First-principles data

r2SCAN+rVV10 gives ZnIn$_{2}$HfN$_{4}$ (Pmn2$_{1}$, no. 31) a magnetization M of 0.00 μB per atom.
rev-vdW-DF2 gives SrSn$_{2}$Sb$_{2}$ (R-3m, no. 166) a magnetization M of 0.00 μB per atom.